Computed values

- rhombohedral GeTe, iridium atom occupying a germanium lattice site: HSE06 hybrid DFT d_NN(Ir–Te) at q = +1 2.68 Å, Δr(Ir) from the lattice site, q = +1 0.29 Å, d_NN(Ir–Ge) at q = -3 2.44 Å, Δr(Ir) from the lattice site, q = -3 3.00 Å